First-principles data

Ba2Si (dibarium silicide) in Fm-3m, #225, (111) slab, 18.5 Å thick film by HSE06 (remark: doubtful: the step to a band edge, which was taken from another method's bands, may not hold here) => conduction band minimum below the vacuum level 1.60 eV
ordered Sn0.5Ge0.5(11-20) in P63mc, #186, film thickness: 4.3 Å, termination: H by r2SCAN => theoretical bandgap energy 2.69 eV
NaBiF4 in R-3m, (11-20) surface, 8.2 Å film by PBEsol+D3(BJ) => ionisation energy 6.38 eV
BiAgPI in R3m, #160 by PBEsol => C44 9.30 GPa, ν_VRH 0.394, longitudinal wave velocity of the polycrystalline aggregate 3.044 km s⁻¹, vt (polycrystal) 1.271 km s⁻¹, Debye characteristic temperature from elastic data 145.0 K
sodalite-type C4A3, N_O defect (3-fold site), dopant: N, 3.85% by PBE => net spin magnetic moment per cell 1 Bohr magnetons, highest spin moment of any atom 0.539 Bohr magnetons
Ta3S5Te in Cm by PBE+D3(BJ) => theoretical bandgap energy 0.00 eV
Co3Ni3P2As4 in Cm, neutral Co-on-P antisite (next to 3 Co and 2 Ni), 24-atom cell, from the pure elements by MACE-MPA-0 (machine-learned potential) => energy of formation 1.85 eV
TiO2 (titania) in P3121, #152, P_O defect, site fraction 1/18 by r2SCAN => unit-cell edge length a 5.608 Å, unit-cell edge length c 6.072 Å, average of the 2 shortest interatomic distances from the doping site 2.414 Å, relative change in volume per atom -6.244 %
Au (gold), neutral V_Au defect, 27-site supercell, all Δμ = 0 relative to the elemental phases by EAM (force field) => energy of formation 1.06 eV; vs experiment: Au (Fm-3m): vacancy formation energy 0.98 eV (single vacancy; centre of several quenching determinations)
ordered PbSe0.5Te0.5 in P1, #1, neutral Te_Pb defect (site 5 of 6), supercell of 24 atoms by r2SCAN => theoretical gap between the highest occupied and lowest unoccupied levels 0.000 eV
ordered PbS0.6Se0.2Te0.2 in R3m, #160 by r2SCAN => theoretical largest eigenvalue gap in the neighborhood of the Fermi level 0.606 eV, theoretical gap between the highest occupied and lowest unoccupied levels 0.606 eV
ScAlO3 (scandium orthoaluminate) in C2/m, #12, (100) slab, 12.5 Å thick film by HSE06 => ionisation energy 7.59 eV
wurtzite AlP in P63mc, (10-10) surface, 6.7 Å film by PBEsol => average distance from each atom to its closest neighbor 2.307 Å, film thickness (nucleus to nucleus) 4.887 Å, closest atom–atom distance 2.267 Å
cubic lanthanum(III) oxide, Ba_La defect (site 2 of 2), site fraction 1/16 by r2SCAN => substitution energy 4.58 eV
WC-type molybdenum mononitride(11-20) in P-6m2, #187, 5.7 Å thick film by PBE => surface energy per unit area 1.83 J/m²
hexagonal YH3O3 by LDA => enthalpy of formation -2.27 eV atom⁻¹; vs experiment: formation enthalpy -339.5 kcal/mol (298 K)
RuZrO4 in Cmmm, #65, Nb_Ru defect, site fraction 1/4 by r2SCAN (remark: doubtful: it includes the strain energy of another functional's geometry) => substitution energy -5.57 eV
awaruite (FeNi3), (111) slab, 6.1 Å thick film by PBE => density of states within about 0.2 eV of the Fermi energy 0.918 states/eV per atom, spin polarization near the Fermi level -71.14 %, highest spin moment of any atom 3.015 Bohr magnetons
In2SeS in R3m, sheet, 3 layers by PBE0@PBE (remark: doubtful) => conduction band minimum below the vacuum level 4.05 eV
ordered In0.5Ga0.5Se0.5Te0.5 in P-6m2, #187, neutral Ga_In defect, supercell of 32 atoms by PBE+D3(BJ) => average outward movement of the atoms coordinating the defect site -0.133 Å, largest atomic shift in the host crystal 0.215 Å
antifluorite dilithium selenide by PET-MAD-S 1.6 (machine-learned potential) => enthalpy of formation -1.44 eV atom⁻¹; vs experiment: formation enthalpy -96 kcal/mol (298 K)
HfO2 (hafnium dioxide) in P42/nmc, #137, (100) slab, 5.3 Å thick film by MACE-MPA-0 (machine-learned potential) => surface energy per unit area 1.63 J/m²
WHfC2 in P-6m2, #187 by PET-OMAD-S (machine-learned potential) => V/N 11.4 Å^3/atom
VWNb2O8 in P2/m, #10, F_O defect (next to 1 Nb and 2 V), dopant: F, 6.25% by PBE (remark: doubtful: the cells may differ in a second way, such as a distortion that only some of them made, so their differences needn't come from the stated change) => density of states within about 0.4 eV of the Fermi energy 0.404 states/eV per atom, net spin magnetic moment per cell 0.003 Bohr magnetons, highest spin moment of any atom 0.001 Bohr magnetons
BiNaSe2 in I41/amd, #141 by HSE06@PBE (remark: doubtful: the k-points may have missed a band edge, or a crossing of bands) => theoretical bandgap energy 0.90 eV
CaSrPCl in P4/mmm, #123 by MACE-MPA-0+D3(BJ) (machine-learned potential) => enthalpy of formation -1.74 eV atom⁻¹
Al2GaN3(11-20) in P-3m1, #164, 4.4 Å thick film by PET-OMAD-S (machine-learned potential) => surface energy per unit area 2.97 J/m²
Al3Pd4Si in R3, #146, neutral V_Pd defect (next to 5 Al, 6 Pd and 2 Si), 32-site supercell, all Δμ = 0 relative to the elemental phases by PET-MAD-S 1.6 (machine-learned potential) => energy of formation 2.26 eV
Hf2ZrTiO8 in I-42m, neutral O interstitial, 24-atom cell by r2SCAN => largest atomic shift in the host crystal 0.760 Å
ordered Mg0.5Zn0.5S0.5Se0.5(11-20) in P3m1, #156, 10.1 Å thick film by HSE06@PBE => theoretical lowest direct bandgap 3.384 eV
ordered Ga2.5Al0.5N2P in P3m1, #156, neutral Al_P defect (next to 4 Ga), supercell of 36 atoms by PBE => density of states within about 0.4 eV of the Fermi energy 0.104 states/eV per atom
TiP-type zirconium monoarsenide(11-20), 7.6 Å thick film by MACE-MPA-0 (machine-learned potential) => surface energy per unit area 1.30 J/m²